Compound & Space group & System & Theory & Remark & Result \\
\hline
HgSnSeTe & P4/mmm & - & DFT-r2SCAN & doubtful: it includes the strain energy of another functional's geometry & E$_{form}$ -0.22 eV per atom \\
Sr$_2$InSbO$_6$ & No. 123 & - & PBE+D3(BJ) & - & bulk modulus 125 GPa \\
KNaFeF$_4$ & No. 42 & - & DFT-PBEsol & - & calculated E$_{gap}$ 0.32 eV \\
Ru3Pt & P-6m2 & -1.5% biaxial strain in the (0001) plane, other dimensions held & revPBE & - & density of electronic states g(E) within roughly 0.2 eV on either side of the Fermi level 1.015 states/eV per atom \\
Co2NiSi6 & P-3m1 & +2.4% uniaxial strain along [0001] & DFT-PBEsol & - & calculated E$_{gap}$ 0.00 eV \\
Sn$_2$PbSi$_2$ & No. 160 & on the lattice of Sn2GeSi2 & DFT-PBEsol & - & density of electronic states g(E) within roughly 0.2 eV on either side of the Fermi level 0.131 states/eV per atom \\
lithium formate monohydrate (LiCH$_3$O$_3$) & - & -1% biaxial strain in the (001) plane & PBE+D3(BJ) & doubtful & CBM effective mass 2.94 mₑ \\
CoCu & No. 129 & - & WC & - & density of electronic states g(E) within roughly 0.2 eV on either side of the Fermi level 0.935 states/eV per atom; average Fermi velocity 3.119 10⁵ m/s; spin polarization near E$_F$ -59.24 %; largest atomic spin magnetic moment 1.449 Bohr magnetons \\
Bi3AsSe6 & - & sheet, +2.4% uniaxial strain along a shortest lattice vector & DFT-PBE & doubtful & ionization potential (IP) 5.85 eV \\
ordered In$_{0.75}$Ga$_{0.25}$Se & No. 156 & -1.5% uniaxial strain along [1-100], other dimensions held & MACE-MPA-0+D3(BJ) (machine-learned potential) & - & E$_{strain}$ 1.469 meV/atom; axial stress under uniaxial loading (tensile positive) -1.099 GPa \\
In$_3$GaSe$_3$S & No. 156 & - & PET-MAD-S 1.6+D3(BJ) (machine-learned potential) & - & volume 27.3 Å^3/atom \\
Zr2Mo5CrN8 & P2/m & at 3 GPa & vdW-DF2 & - & volume 11.1 Å^3/atom \\
ZnSiN2 & P3m1 & at 1.5 GPa & GLLB-SC & - & calculated E$_{gap}$ 1.77 eV \\
PtAl$_3$ & No. 123 & - & DFT-PBE & - & density of electronic states g(E) within roughly 0.2 eV on either side of the Fermi level 0.331 states/eV per atom \\
AgCu$_2$Ga & No. 123 & - & DFT-r2SCAN & - & E$_{form}$ 0.00 eV per atom \\
PdSeS & No. 14 & -2.4% biaxial strain in the (010) plane, other dimensions held & DFT-PBEsol & - & average nearest-neighbour interatomic distance 2.260 Å; minimum first-shell distance around Pd 2.304 Å; d$_{max}$ from Pd to its first coordination shell 2.418 Å \\